| formula | case | method | remark | result |
|---|---|---|---|---|
| aqueous ligand substitution [TaO(OH)₄(H₂O)]⁻ + H₃PO₄ → [Ta(HPO₄)(OH)₄(H₂O)]⁻ + H₂O | ligand, in any protonation state: phosphate | r²SCAN-D4/SMD//B3LYP-D4 with no outer waters | not checked against measurements, and ωB97M-V/SMD's mean absolute error on binding constants is 8.1 log units | base-10 logarithm of the equilibrium constant at 25 °C 13.7 |
| solution-phase reaction H₂O₂ + [WO₄]²⁻ → H₂O + [WO₃(O₂)]²⁻ (solvent: water) | ligand, in any protonation state: peroxide | ωB97M-V/SMD//B3LYP-D4 with 12 explicit outer waters | not checked against measurements, and ωB97M-V/SMD's mean absolute error on binding constants is 1.8 log units | base-10 logarithm of the equilibrium constant at 25 °C 1.6; standard Gibbs free energy of reaction at 25 °C -9.1 kJ mol⁻¹ |
| solution-phase reaction C₂H₅NO₂ + [Ge(OH)₆]²⁻ → H₂O + [Ge(C₂H₄NO₂)(OH)₅]²⁻ (solvent: water) | ligand, in any protonation state: glycinate | ωB97M-V/SMD//B3LYP-D4 with no outer waters | not checked against measurements, and ωB97M-V/SMD's mean absolute error on binding constants is 8.1 log units | base-10 logarithm of the equilibrium constant at 25 °C 5.2; standard Gibbs free energy of reaction at 25 °C -29.5 kJ mol⁻¹ |
| ligand exchange [VO₂(H₂O)₄]⁺ + C₃H₄O₄ → [VO₂(C₃H₄O₄)(H₂O)₃]⁺ + H₂O in water | ligand, in any protonation state: malonate | PBE0-D3(BJ)/SMD//B3LYP-D4 with no outer waters | not checked against measurements, and ωB97M-V/SMD's mean absolute error on binding constants is 8.1 log units | base-10 logarithm of the equilibrium constant at 25 °C -0.3 |
| aqueous equilibrium [TaO(OH)3(H2O)2] + HSO3⁻ + H⁺ ⇌ [Ta(SO3)(OH)3(H2O)] + 2 H2O | ligand, in any protonation state: sulfite | ωB97M-V/SMD//B3LYP-D4 with no outer waters and a literature proton hydration energy | not checked against measurements, and ωB97M-V/SMD's mean absolute error on binding constants is 8.1 log units | base-10 logarithm of the equilibrium constant at 25 °C 8.2; standard Gibbs free energy of reaction at 25 °C -46.7 kJ mol⁻¹ |
| reaction of [VO₂(OH)₂]⁻ with Cl⁻ and H⁺ in water to give [VO₂Cl(OH)]⁻ and H₂O | - | PBE0-D3(BJ)/SMD//B3LYP-D4 with no outer waters and a literature proton hydration energy | not checked against measurements, and ωB97M-V/SMD's mean absolute error on binding constants is 8.1 log units | base-10 logarithm of the equilibrium constant at 25 °C 10.1 |
| addition of neutral H₄SiO₄ to [MoO₂(OH)₂(H₂O)] yielding [MoO₂(H₃SiO₄)(OH)(H₂O)₂] in aqueous medium | ligand, in any protonation state: silicate | PBE0-D3(BJ)/SMD//B3LYP-D4 with no outer waters | not checked against measurements, and ωB97M-V/SMD's mean absolute error on binding constants is 8.1 log units | base-10 logarithm of the equilibrium constant at 25 °C -1.1 |
| solution equilibrium [MoO₄]^2- + H₃PO₄ <=> [MoO₂(PO₄)(OH)(H₂O)]^2- with water as the solvent | ligand, in any protonation state: phosphate | ωB97M-V/SMD//B3LYP-D4 with 12 explicit outer waters | not checked against measurements, and ωB97M-V/SMD's mean absolute error on binding constants is 1.8 log units | base-10 logarithm of the equilibrium constant at 25 °C 1.0; standard Gibbs free energy of reaction at 25 °C -5.7 kJ mol⁻¹ |
| the aqueous equilibrium [Hf(C2H5NO2)(OH)4(H2O)] + C2H5NO2 ⇌ [Hf(C2H4NO2)2(OH)2(H2O)] + 2 H2O | ligand, in any protonation state: glycinate | ωB97M-V/SMD//B3LYP-D4 with no outer waters | not checked against measurements, and ωB97M-V/SMD's mean absolute error on binding constants is 8.1 log units | base-10 logarithm of the equilibrium constant at 25 °C 7.1; standard Gibbs free energy of reaction at 25 °C -40.8 kJ mol⁻¹ |
| [Hf(OH)₆]²⁻(aq) + C₃H₄O₄(aq) ⇌ [Hf(C₃H₂O₄)(OH)₄]²⁻(aq) + 2 H₂O | ligand, in any protonation state: malonate | r²SCAN-D4/SMD//B3LYP-D4 with 12 explicit outer waters | not checked against measurements, and ωB97M-V/SMD's mean absolute error on binding constants is 1.8 log units; a structure keeps a stray imaginary mode | base-10 logarithm of the equilibrium constant at 25 °C 14.5 |
| [As(OH)₃](aq) + C₄H₆O₆ ⇌ [As(C₄H₄O₆)(OH)](aq) + 2 H₂O | ligand, in any protonation state: L-tartrate | PBE0-D3(BJ)/SMD//B3LYP-D4 with no outer waters | not checked against measurements, and ωB97M-V/SMD's mean absolute error on binding constants is 8.1 log units | base-10 logarithm of the equilibrium constant at 25 °C 0.9 |
| aqueous equilibrium [Zr(OH)4(H2O)2] + HSO3⁻ + H⁺ ⇌ [Zr(SO3)(OH)2(H2O)4] | ligand, in any protonation state: sulfite | PBE0-D3(BJ)/SMD//B3LYP-D4 with 12 explicit outer waters | not checked against measurements, and ωB97M-V/SMD's mean absolute error on binding constants is 1.8 log units | base-10 logarithm of the equilibrium constant at 25 °C 7.1 |
| [Sn(OH)₄(H₂O)₂](aq) + C₂H₅NO₂ ⇌ [Sn(C₂H₄NO₂)(OH)₃(H₂O)](aq) + 2 H₂O | ligand, in any protonation state: glycinate | r²SCAN-D4/SMD//B3LYP-D4 with 12 explicit outer waters | not checked against measurements, and ωB97M-V/SMD's mean absolute error on binding constants is 1.8 log units | base-10 logarithm of the equilibrium constant at 25 °C 2.5 |
| the aqueous equilibrium [NbO(OH)3(H2O)2] + Cl⁻ + H⁺ ⇌ [NbOCl(OH)2(H2O)2] + H2O | - | LC-ωPBE-D3(BJ)/SMD//B3LYP-D4 with no outer waters and a literature proton hydration energy | not checked against measurements, and ωB97M-V/SMD's mean absolute error on binding constants is 8.1 log units | base-10 logarithm of the equilibrium constant at 25 °C 10.1 |
| the aqueous equilibrium [TaCl(OH)4(H2O)] + Cl⁻ + H⁺ ⇌ [TaCl2(OH)3(H2O)] + H2O | - | ωB97M-V/SMD//B3LYP-D4 with no outer waters and a literature proton hydration energy | not checked against measurements, and ωB97M-V/SMD's mean absolute error on binding constants is 8.1 log units | base-10 logarithm of the equilibrium constant at 25 °C 2.3; standard Gibbs free energy of reaction at 25 °C -13.1 kJ mol⁻¹ |
| solution-phase reaction C₄H₆O₅ + [MoO₄]²⁻ → H₂O + [MoO₂(C₄H₃O₅)(OH)]²⁻ (solvent: water) | ligand, in any protonation state: L-malate | ωB97M-V/SMD//B3LYP-D4 with no outer waters | not checked against measurements, and ωB97M-V/SMD's mean absolute error on binding constants is 8.1 log units | base-10 logarithm of the equilibrium constant at 25 °C 10.6; standard Gibbs free energy of reaction at 25 °C -60.8 kJ mol⁻¹ |
| [WO₂(OH)₂(H₂O)₂](aq) + C₆H₆O(aq) = [WO₂(C₆H₅O)(OH)(H₂O)₂](aq) + H₂O | ligand, in any protonation state: phenolate | PBE0-D3(BJ)/SMD//B3LYP-D4 with no outer waters | not checked against measurements, and ωB97M-V/SMD's mean absolute error on binding constants is 8.1 log units | base-10 logarithm of the equilibrium constant at 25 °C -1.5 |
| the aqueous equilibrium [GeF3(OH)(H2O)2] + HF ⇌ [GeF4(H2O)2] + H2O | - | ωB97M-V/SMD//B3LYP-D4 with 12 explicit outer waters | not checked against measurements, and ωB97M-V/SMD's mean absolute error on binding constants is 1.8 log units | base-10 logarithm of the equilibrium constant at 25 °C 6.1; standard Gibbs free energy of reaction at 25 °C -34.9 kJ mol⁻¹ |
| [TaO(OH)₃(H₂O)₂](aq) + C₄H₇NO₄ ⇌ [Ta(C₄H₅NO₄)(OH)₃](aq) + 3 H₂O | ligand, in any protonation state: iminodiacetate | r²SCAN-D4/SMD//B3LYP-D4 with no outer waters | not checked against measurements, and ωB97M-V/SMD's mean absolute error on binding constants is 8.1 log units | base-10 logarithm of the equilibrium constant at 25 °C 12.6 |
| aqueous ligand substitution [WOF₄(OH)]⁻ + HF → [WOF₅]⁻ + H₂O | - | ωB97M-V/C-PCM//B3LYP-D4 with no outer waters | not checked against measurements, and ωB97M-V/SMD's mean absolute error on binding constants is 8.1 log units | base-10 logarithm of the equilibrium constant at 25 °C 3.1 |
| the aqueous equilibrium [ZrF3(OH)(H2O)4] + HF ⇌ [ZrF4(H2O)4] + H2O | - | LC-ωPBE-D3(BJ)/SMD//B3LYP-D4 with no outer waters | not checked against measurements, and ωB97M-V/SMD's mean absolute error on binding constants is 8.1 log units | base-10 logarithm of the equilibrium constant at 25 °C 10.8 |
| [Ru(OH)₄(H₂O)₂](aq) + NH₃(aq) = [Ru(NH₃)(OH)₄(H₂O)](aq) + H₂O | - | ωB97M-V/SMD//B3LYP-D4 with 12 explicit outer waters | not checked against measurements, and ωB97M-V/SMD's mean absolute error on binding constants is 1.8 log units | base-10 logarithm of the equilibrium constant at 25 °C 6.7; standard Gibbs free energy of reaction at 25 °C -38.1 kJ mol⁻¹ |
| solution equilibrium [WO₄]^2- + C₄H₆O₆ <=> [WO₂(C₄H₃O₆)(OH)(H₂O)]^2- with water as the solvent | ligand, in any protonation state: L-tartrate | ωB97M-V/C-PCM//B3LYP-D4 with no outer waters | not checked against measurements, and ωB97M-V/SMD's mean absolute error on binding constants is 8.1 log units | base-10 logarithm of the equilibrium constant at 25 °C 18.1 |
| solution-phase reaction C₃H₆O₃ + [MoO₄]²⁻ → H₂O + [MoO₃(C₃H₄O₃)]²⁻ (solvent: water) | ligand, in any protonation state: L-lactate | ωB97M-V/C-PCM//B3LYP-D4 with no outer waters | not checked against measurements, and ωB97M-V/SMD's mean absolute error on binding constants is 8.1 log units | base-10 logarithm of the equilibrium constant at 25 °C 8.2 |